Ga2MgSeTe3 [P1] by r²SCAN → longitudinal speed of sound in a polycrystal 3.377 km/s, transverse speed of sound in a polycrystal 1.914 km/s, elastic Debye temperature 202.0 K
CsRbCa2Sb2 [P4mm] by r²SCAN (remark: without LO-TO splitting) → highest zone-center phonon frequency 197 cm⁻¹